First-principles data

SrAuSi (space group P-6m2); MS-PBEl; near-Fermi-level density of states (DOS, window half-width ≈ 0.4 eV) 0.503 states/eV per atom